Simulation summary

Zr4ZnCdS (space group P-1); GGA-PBEsol; mean density of states in a window of roughly ±0.4 eV centred on E_F: 0.897 states/eV per atom
Ti4ZnRh (space group P4/nmm), at 16 GPa; BLYP; mean density of states in a window of roughly ±0.4 eV centred on E_F: 0.725 states/eV per atom
Ge6Si5C3 (space group #8), -2% uniaxial strain along [001]; AM05; mean density of states in a window of roughly ±0.4 eV centred on E_F: 0.062 states/eV per atom
Co4SiGe (space group #26); HSEsol (remark: doubtful: the cell isn't fully relaxed); mean density of states in a window of roughly ±0.4 eV centred on E_F: 0.190 states/eV per atom; near-E_F spin polarization: 6.50 %; maximum site-projected spin moment: 1.861 μ_B
SiGe8C7 (space group P3m1); LDA; mean density of states in a window of roughly ±0.4 eV centred on E_F: 0.217 states/eV per atom
Sc3SnN2 (space group #194); LDA; mean density of states in a window of roughly ±0.4 eV centred on E_F: 0.240 states/eV per atom
Ba2SrCu3As3 (space group #155); optB88-vdW; mean density of states in a window of roughly ±0.4 eV centred on E_F: 0.281 states/eV per atom
Sn3Bi2Se3Te3 (space group #12), +2% biaxial strain in the (010) plane; GGA-PBEsol; mean density of states in a window of roughly ±0.4 eV centred on E_F: 0.314 states/eV per atom; energy relative to the unstrained structure: 7.774 meV/atom; ⟨σ_∥⟩ (tension positive): 2.026 GPa
FePbGe (space group #57); MS-PBEl; mean density of states in a window of roughly ±0.4 eV centred on E_F: 0.608 states/eV per atom; near-E_F spin polarization: -16.74 %; maximum site-projected spin moment: 2.437 μ_B
LaNi2C4 (space group #141); r²SCAN; mean density of states in a window of roughly ±0.4 eV centred on E_F: 0.346 states/eV per atom
InSb (space group #53), -1.5% uniaxial strain along [001]; LDA; mean density of states in a window of roughly ±0.4 eV centred on E_F: 0.517 states/eV per atom
Mn5Ga6 (space group #71); HSE06 (remark: doubtful: it relaxed to a cell whose proportions differ from the given one's by over 8%); mean density of states in a window of roughly ±0.4 eV centred on E_F: 0.348 states/eV per atom; near-E_F spin polarization: -22.10 %; maximum site-projected spin moment: 4.197 μ_B